Calculated properties

With HSE06, we obtain for Ga incorporated on the Hf sublattice next to Sc incorporated on the Hf sublattice in ordered Hf0.5Zr0.5O2 (space group Pc) (polar orthorhombic phase, Hf and Zr in alternate (001) planes, charge -1, spin 1/2, about C1 symmetry, nucleus: Sc with 7 O at 2.05 to 2.41 Å, part of the defect, 2.41 Å from the atom with the most spin) (remark: transition-metal guests' couplings missed their lab check; this charge is never the stable one) a ⁴⁵Sc HFC principal component Aii (smallest by absolute value) of -6.73 MHz, a middle-magnitude principal ⁴⁵Sc HFCC of -8.73 MHz, a ⁴⁵Sc A-tensor principal component of largest magnitude of -8.99 MHz and a core-polarization contribution to the ⁴⁵Sc isotropic hyperfine coupling constant of 0.87 MHz.
With HSE06, we obtain for B incorporated on the Al sublattice next to Sc incorporated on the Al sublattice in w-AlN (charge +1, spin 1/2, about Cs symmetry, nucleus: Sc with 4 N at 2.03 to 2.12 Å, part of the defect, 3.01 Å from the atom with the most spin) (remark: transition-metal guests' couplings missed their lab check) a ⁴⁵Sc HFC principal component Aii (smallest by absolute value) of 0.66 MHz, a middle-magnitude principal ⁴⁵Sc HFCC of -1.25 MHz, a ⁴⁵Sc A-tensor principal component of largest magnitude of -1.51 MHz and a core-polarization contribution to the ⁴⁵Sc isotropic hyperfine coupling constant of 0.15 MHz.